Simulation summary

1. a-InGaZnO₄ at a low density of 5.24 g/cm³, O atom (bonded to 2 In and 2 Zn; 3.36 Å from the defect) at an O vacancy holding one H (charge +1; as H on metal; the missing O was bonded to 1 In, 1 Ga and 1 Zn; nearest metals Ga at 1.6 Å, Zn at 2.1 Å, In at 2.5 Å, Zn at 3.0 Å and In at 3.6 Å): r2SCAN (remark: such values missed their lab check; a learned potential made the glass) C_Q (e²qQ/h) of ¹⁷O -3.34 MHz, asymmetry parameter of the nuclear quadrupole interaction 0.78